Compound & Space group & Theory & Result \\
\hline
SrYAgSe$_{3}$ & #11 & r2SCAN+rVV10 & Ag 4d orbital occupancy per atom 9.8; mean energy of the filled silver 4d states measured from the valence band edge -4.06 eV; Y 4d orbital occupancy per atom 1.8; Se 4p orbital occupancy per atom 5.0; mean energy of the filled selenium 4p states measured from the valence band edge -2.38 eV \\
C$_{26}$H$_{26}$F$_{2}$O$_{2}$Ti & #5 & r2SCAN+rVV10 & Ti 3d orbital occupancy per atom 2.2; mean energy of the filled titanium 3d states measured from the valence band edge -2.66 eV; H 1s orbital occupancy per atom 0.7; mean energy of the filled hydrogen 1s states measured from the valence band edge -5.72 eV; C 2p orbital occupancy per atom 2.9; mean energy of the filled carbon 2p states measured from the valence band edge -4.72 eV \\
Sc$_{2}$Nb$_{4}$Ga$_{3}$C$_{3}$ & #15 & r2SCAN & Ga 4p orbital occupancy per atom 2.3; Ga 4p-band center vs. E$_{F}$ (occupied states) -2.98 eV; C 2p orbital occupancy per atom 3.2; C 2p-band center vs. E$_{F}$ (occupied states) -4.04 eV \\
AuPO4 & I-4 & r2SCAN & Au 5d orbital occupancy per atom 8.8; mean energy of the filled gold 5d states measured from the valence band edge -3.30 eV; P 3p orbital occupancy per atom 1.0; mean energy of the filled phosphorus 3p states measured from the valence band edge -5.36 eV; O 2p orbital occupancy per atom 5.0; mean energy of the filled oxygen 2p states measured from the valence band edge -3.23 eV \\
Ag$_{2}$TiO$_{3}$ & #15 & r2SCAN & Ag 4d orbital occupancy per atom 9.8; mean energy of the filled silver 4d states measured from the valence band edge -2.54 eV; Ti 3d orbital occupancy per atom 2.0; mean energy of the filled titanium 3d states measured from the valence band edge -3.73 eV; O 2p orbital occupancy per atom 5.0; mean energy of the filled oxygen 2p states measured from the valence band edge -3.15 eV \\
Chevrel-phase DyMo$_{6}$S$_{8}$ & - & r2SCAN & Dy 5d orbital occupancy per atom 1.7; Mo 4d orbital occupancy per atom 5.2; Mo 4d-band center vs. E$_{F}$ (occupied states) -2.64 eV; S 3p orbital occupancy per atom 4.5; S 3p-band center vs. E$_{F}$ (occupied states) -3.96 eV \\
NiCu$_{3}$Au$_{4}$ & #47 & r2SCAN & Ni 3d orbital occupancy per atom 9.0; Ni 3d-band center vs. E$_{F}$ (occupied states) -0.96 eV; Cu 3d orbital occupancy per atom 9.8; Cu 3d-band center vs. E$_{F}$ (occupied states) -2.52 eV; Au 5d orbital occupancy per atom 9.7; Au 5d-band center vs. E$_{F}$ (occupied states) -4.78 eV \\
Y5Ga2Bi2 & Cmce & r2SCAN+rVV10 & Bi 6s orbital occupancy per atom 1.6; Bi 6s-band center vs. E$_{F}$ (occupied states) -11.23 eV; Bi 6p orbital occupancy per atom 3.8; Bi 6p-band center vs. E$_{F}$ (occupied states) -2.75 eV \\